Simulation summary

B2 CuZr
functional: rSCAN
electronic density of states near the Fermi level (within about 0.2 eV): 1.394 states/eV per atom
⟨v_F⟩: 2.911 10⁵ m/s
largest local magnetic moment (spin contribution): 0.000 μ_B

HgIn [R-3m], +2.4% biaxial strain in the (0001) plane
functional: r²SCAN+SOC
electronic density of states near the Fermi level (within about 0.2 eV): 0.442 states/eV per atom
⟨v_F⟩: 12.72 10⁵ m/s
mean in-plane normal stress in the tension-positive convention: 0.185 GPa